Simulation summary

hybrid DFT (HSE06) run on Lu2MoO6 (101) surface in No. 121, 11.6 Å thin film finished: γ_surf = 0.8 J m-2